LiCuBr2 (P-4m2, No. 115), -1.5% biaxial strain in the (001) plane; PBE+D3 (remark: doubtful: it relaxed to a cell whose proportions differ from the given one's by over 8%); E_strained − E_unstrained: 0.342 meV/atom; avg. in-plane stress (+ = tension): -0.170 GPa
SrPtAs (P6_3/mmc, No. 194), -3.6% uniaxial strain along [1-100]; GGA-PBE; density of states within about 0.2 eV of the Fermi energy: 0.602 states/eV per atom; E_strained − E_unstrained: 10.26 meV/atom; uniaxial stress (tension positive): -3.717 GPa
ordered Hf0.5Zr0.5W2 (F-43m, No. 216), +4.5% biaxial strain in the (001) plane, other dimensions held; GGA-PBE; computed energy gap: 0.00 eV
BiSbSeTe2 (R3m, No. 160), at 3 GPa; GW (G₀W₀@PBE) (remark: doubtful: the gap is so narrow that the bands may be crossed or inverted); computed minimum direct energy gap: 0.096 eV